According to r2SCAN+rVV10, a single Al adatom on Si(100)-(2×1), with one OH and one H on each dimer, and every OH on the same side of the row (remark: this method missed its lab check on metal adatoms) has an adsorption energy from the free atom, in one structure with a surface group's bond to H opened of -3.409 eV.